When VRh2Pt4 (C2/m) is calculated with r²SCAN, the plasma frequency is 4.19 eV, the rms Fermi velocity is 3.16 ×10⁵ m/s, the resistivity times mean free path is 9.72 ×10⁻¹⁶ Ω m², the lowest plasma frequency is 3.73 eV, the highest plasma frequency is 4.56 eV and the resistivity times mean free path along best axis is 8.46 ×10⁻¹⁶ Ω m².
We ran r²SCAN on Sr2LaPd2 (P4/mbm) and found that its plasma frequency is 2.53 eV, its rms Fermi velocity is 3.09 ×10⁵ m/s, its resistivity times mean free path is 25.3 ×10⁻¹⁶ Ω m², its lowest plasma frequency is 2.24 eV, its highest plasma frequency is 3.01 eV and its resistivity times mean free path along best axis is 19.5 ×10⁻¹⁶ Ω m².
When CaPt2Si (P6222) is calculated with r²SCAN, the plasma frequency is 2.54 eV, the rms Fermi velocity is 3.55 ×10⁵ m/s, the resistivity times mean free path is 30.0 ×10⁻¹⁶ Ω m², the lowest plasma frequency is 2.50 eV, the highest plasma frequency is 2.62 eV and the resistivity times mean free path along best axis is 24.8 ×10⁻¹⁶ Ω m².
We ran r²SCAN on Co3Ni2Ir2 (C2/m) and found that its plasma frequency is 4.94 eV, its rms Fermi velocity is 3.52 ×10⁵ m/s, its resistivity times mean free path is 8.56 ×10⁻¹⁶ Ω m², its lowest plasma frequency is 3.93 eV, its highest plasma frequency is 5.95 eV and its resistivity times mean free path along best axis is 5.91 ×10⁻¹⁶ Ω m².
We ran r²SCAN on Mg4In2Ga (Immm) and found that its plasma frequency is 5.93 eV, its rms Fermi velocity is 10.8 ×10⁵ m/s, its resistivity times mean free path is 16.3 ×10⁻¹⁶ Ω m², its lowest plasma frequency is 3.23 eV, its highest plasma frequency is 7.56 eV and its resistivity times mean free path along best axis is 11.0 ×10⁻¹⁶ Ω m².
When CaCuIn4 (Cmcm) is calculated with r²SCAN, the plasma frequency is 4.97 eV, the rms Fermi velocity is 8.56 ×10⁵ m/s, the resistivity times mean free path is 18.5 ×10⁻¹⁶ Ω m², the lowest plasma frequency is 4.54 eV, the highest plasma frequency is 5.53 eV and the resistivity times mean free path along best axis is 16.2 ×10⁻¹⁶ Ω m².
We ran r²SCAN on Sr2AgAu2 (Immm) and found that its plasma frequency is 4.49 eV, its rms Fermi velocity is 6.86 ×10⁵ m/s, its resistivity times mean free path is 18.1 ×10⁻¹⁶ Ω m², its lowest plasma frequency is 3.58 eV, its highest plasma frequency is 5.44 eV and its resistivity times mean free path along best axis is 12.5 ×10⁻¹⁶ Ω m².
We ran r2SCAN+rVV10 on Ba3SnP3 (Pnma) and found that its plasma frequency is 2.34 eV, its rms Fermi velocity is 9.79 ×10⁵ m/s, its resistivity times mean free path is 87.5 ×10⁻¹⁶ Ω m², its lowest plasma frequency is 0.17 eV, its highest plasma frequency is 4.05 eV and its resistivity times mean free path along best axis is 29.4 ×10⁻¹⁶ Ω m².
When Nb2RhPt6 (C2/m) is calculated with r²SCAN, the plasma frequency is 3.21 eV, the rms Fermi velocity is 3.42 ×10⁵ m/s, the resistivity times mean free path is 17.7 ×10⁻¹⁶ Ω m², the lowest plasma frequency is 2.91 eV, the highest plasma frequency is 3.46 eV and the resistivity times mean free path along best axis is 16.3 ×10⁻¹⁶ Ω m².
When Y2CuAu4Al3 (P-4m2) is calculated with r²SCAN, the plasma frequency is 4.75 eV, the rms Fermi velocity is 5.50 ×10⁵ m/s, the resistivity times mean free path is 12.8 ×10⁻¹⁶ Ω m², the lowest plasma frequency is 3.31 eV, the highest plasma frequency is 5.33 eV and the resistivity times mean free path along best axis is 10.2 ×10⁻¹⁶ Ω m².
We ran r2SCAN+rVV10 on BaRu2Sb2 (I4/mmm) and found that its plasma frequency is 3.06 eV, its rms Fermi velocity is 5.14 ×10⁵ m/s, its resistivity times mean free path is 28.3 ×10⁻¹⁶ Ω m², its lowest plasma frequency is 2.73 eV, its highest plasma frequency is 3.63 eV and its resistivity times mean free path along best axis is 23.7 ×10⁻¹⁶ Ω m².
We ran r²SCAN on CaRh3P2 (C2/m) and found that its plasma frequency is 2.52 eV, its rms Fermi velocity is 3.34 ×10⁵ m/s, its resistivity times mean free path is 27.2 ×10⁻¹⁶ Ω m², its lowest plasma frequency is 1.22 eV, its highest plasma frequency is 3.32 eV and its resistivity times mean free path along best axis is 15.1 ×10⁻¹⁶ Ω m².
We ran r2SCAN+rVV10 on AgMo6Se6 (C2/m) and found that its plasma frequency is 1.47 eV, its rms Fermi velocity is 2.22 ×10⁵ m/s, its resistivity times mean free path is 62.0 ×10⁻¹⁶ Ω m², its lowest plasma frequency is 0.46 eV, its highest plasma frequency is 2.41 eV and its resistivity times mean free path along best axis is 25.4 ×10⁻¹⁶ Ω m².
We ran r²SCAN on Mo2Co3Rh3 (Amm2) and found that its plasma frequency is 2.52 eV, its rms Fermi velocity is 2.03 ×10⁵ m/s, its resistivity times mean free path is 19.7 ×10⁻¹⁶ Ω m², its lowest plasma frequency is 2.23 eV, its highest plasma frequency is 2.96 eV and its resistivity times mean free path along best axis is 13.7 ×10⁻¹⁶ Ω m².
When AuInGa (P4/nmm) is calculated with r²SCAN, the plasma frequency is 7.23 eV, the rms Fermi velocity is 12.2 ×10⁵ m/s, the resistivity times mean free path is 11.8 ×10⁻¹⁶ Ω m², the lowest plasma frequency is 7.10 eV, the highest plasma frequency is 7.30 eV and the resistivity times mean free path along best axis is 11.7 ×10⁻¹⁶ Ω m².
When La6Rh3C (P2_1/c) is calculated with r²SCAN, the plasma frequency is 1.95 eV, the rms Fermi velocity is 2.41 ×10⁵ m/s, the resistivity times mean free path is 32.9 ×10⁻¹⁶ Ω m², the lowest plasma frequency is 1.75 eV, the highest plasma frequency is 2.23 eV and the resistivity times mean free path along best axis is 25.8 ×10⁻¹⁶ Ω m².